Compound; Symmetry; Case; Method; Result
wurtzite GaN; P6₃mc; defect pair of scandium substituting for gallium and a gallium vacancy defect, charge 0, spin 3/2, about Cs symmetry, nucleus: N with 3 Ga at 1.94 to 1.95 Å, 3.61 Å from the atom with the most spin; DD-PBE0 on HSE06 geometries; "¹⁴N Fermi contact hyperfine constant 10.9 MHz; dipolar hyperfine coupling T of ¹⁴N (A∥ = A_iso + 2T) 12.0 MHz; ¹⁴N nuclear quadrupole coupling constant 3.72 MHz; atomic spin population (Voronoi partitioning) 0.786 electrons"
β-Si3N4; P63/m; Cd on Si's site, charge 0, spin 1, about Cs symmetry, nucleus: N with 2 Si at 1.71 Å and 1 Cd at 2.13 Å, 3.22 Å from the atom with the most spin; hybrid DFT (HSE06); "¹⁴N Fermi contact hyperfine constant 11.1 MHz; dipolar hyperfine coupling T of ¹⁴N (A∥ = A_iso + 2T) 16.4 MHz; ¹⁴N nuclear quadrupole coupling constant 4.31 MHz; asymmetry parameter η 0.59; atomic spin population (Voronoi partitioning) 0.669 electrons; net s-electron spin within the atom's projector augmented-wave sphere 0.016 electrons"